Ca3RuO6 in C2/m, at the lattice parameters of Ba3RuO6 by hybrid DFT (HSE06) -> magnetic moment 0.20 μB per atom